First-principles data

Q: What does PBEsol+DMFT give for L10 NiFe (P4/mmm)?
A: The largest lasting magnetic moment of any d shell in the paramagnetic regime is 2.080 μ_B and the max. d-shell μ_inst is 2.501 μ_B.

Q: What does PBEsol+DMFT give for TiGe (Pnma)?
A: The largest lasting magnetic moment of any d shell in the paramagnetic regime is 0.060 μ_B, the max. d-shell μ_inst is 1.642 μ_B and the quasiparticle mass enhancement is 1.162.

Task: estimate the PBEsol+DMFT result for NbMoN2 (P6_3/mmc).
Answer: largest lasting magnetic moment of any d shell in the paramagnetic regime 0.096 μ_B, max. d-shell μ_inst 1.653 μ_B and quasiparticle mass enhancement 1.127

Q: What does PBEsol+DMFT give for MnVFeSi (Pmm2) (2 + 2 superlattice)?
A: The largest lasting magnetic moment of any d shell in the paramagnetic regime is 2.000 μ_B and the max. d-shell μ_inst is 2.589 μ_B.

Task: estimate the PBEsol+DMFT result for Ti2Co3Ir3 (R-3m) (2 + 2 superlattice).
Answer: largest lasting magnetic moment of any d shell in the paramagnetic regime 0.566 μ_B, max. d-shell μ_inst 1.588 μ_B and quasiparticle mass enhancement 1.688